formula, case, functional, result
third intermediate in the aqueous cleavage of the B-O bond of B(OH)2-OB(OH)2 (a cluster model of B2O3) by water, "3 further explicit waters, in pure water, associative path; at this point: adduct", B3LYP-D4/C-PCM, B-O distance (bond to the leaving group) 1.651 Å
the first transition state in the aqueous cleavage of the B-O bond of [B(OH)2F-OSiH3]⁻ (a cluster model of borosilicate glass) by water, "3 further explicit waters, in pure water, dissociative path; at this point: B-O breaks", B3LYP-D4/C-PCM, B-O distance (bond to the leaving group) 2.314 Å; magnitude of the imaginary frequency 138 cm-1
transition state of the gas-phase ligand exchange Pt(acac)2 + BH3 → PtH(acac) + BH2OC(CH3)(CHC(CH3)(O)), singlet path; acac: acetylacetonate, ωB97X-D3(BJ), B-O distance (forming bond) 1.62 Å; B-O Mayer bond order (forming bond) 0.57
first transition state in the aqueous cleavage of the B-O bond of B(OH)2-OSi(OH)3 (a cluster model of borosilicate glass) by water (helped by H2SO4), "3 further explicit waters, etchant at 1 mol/L, its parts already together, associative path; at this point: B-O forms", B3LYP-D4/C-PCM, B-O distance (bond to the leaving group) 1.422 Å; magnitude of the imaginary frequency 206 cm-1; B-O distance (forming bond) 2.040 Å; angle between the forming bond and the bond to the leaving group 99 degrees